DFT results

Formula & Space group & Case & Method & Remark & Result & expt. \\
\hline
Ti2Cr2C3 & #166 & NM calculation & r2SCAN meta-GGA & - & heat of formation -0.5 eV atom⁻¹ & - \\
LiMgGa2 & #139 & - & r2SCAN+rVV10 & - & elongation ratio of the Wulff shape 1.14; flatness of the equilibrium crystal habit 1; mean surface energy of the equilibrium morphology 0.844 J m-2; formation energy of a 5 nm nanoparticle -0.111 eV atom⁻¹; sphericity of the Wulff shape 0.93 & - \\
(20-21)-oriented Mg6CdIn surface & #187 & - & r2SCAN meta-GGA & - & surface formation energy 0.7 J m-2 & - \\
Tb2Te3 & Fddd & (010) surface & band alignment in G0W0 (on r2SCAN's bands) & 4f levels left out & G₀W₀ ionisation potential (IP) 5.93 eV; E_vac − E_CBM (G0W0, most stable face) 4.32 eV & - \\
Mo7Cr & #166 & - & r2SCAN meta-GGA & - & volume 15 Å^3/atom & - \\
L12 Fe3Al & - & - & r2SCAN meta-GGA & - & largest local moment 2.58 Bohr magnetons; net magnetization 1.74 T; abs((N_↑ − N_↓)/(N_↑ + N_↓)) at E_F 47 %; energy change from FM to the most stable non-FM ordering 136 meV per magnetic atom & Fe3Al (Fm-3m): ordered moment = 2.14 μB (for Fe, Fe I site), saturation magnetisation = 1.1 T (293 K) \\
C2H6O2Se & #15 & - & HSE06 hybrid DFT & - & computed E_g 6.2 eV & - \\
τ-Ni21B6Sb2 & - & - & r2SCAN meta-GGA & - & crystallographic density D_x 8.86 g/cm^3; energy above the lowest-energy combination of other phases -7 meV atom⁻¹; E_coh per atom 5.07 eV atom⁻¹; total density of states (TDOS) at E_F 0.61 per eV per atom & - \\
Cd15NiSi16N32 & #1 & - & r2SCAN meta-GGA & - & crystallographic density D_x 5.84 g/cm^3; energy above the lowest-energy combination of other phases 33 meV atom⁻¹; E_coh per atom 4.61 eV atom⁻¹ & - \\
Sr2Ag2Al & Fdd2 & - & r2SCAN meta-GGA & - & volume 27 Å^3/atom & - \\
chalcopyrite AgAlTe2 & - & - & r2SCAN+rVV10 & - & splitting between the lowest and next conduction bands at the conduction band minimum 0.49 eV; minimum energy spacing between the highest and second-highest valence bands near the band edge 0.12 eV; m_h* along the lightest direction 0.41 m_0; maximum eigenvalue of the hole effective-mass tensor 0.70 m_0; energy separation between the VBM and the opposite-spin valence band edge 0.00 eV; splitting between the top two valence bands at the VBM 0.19 eV & - \\
ScNbO4 & #14 & - & HSE06 hybrid DFT & - & heat of formation -3.2 eV atom⁻¹ & - \\